Simulation summary

Crystal; Symmetry; System; Method; Defect formation energy [eV]
Ca4Cu; P-1; neutral B interstitial (B_i), 30-atom supercell, Cu-rich conditions; DFT-r2SCAN; 0.8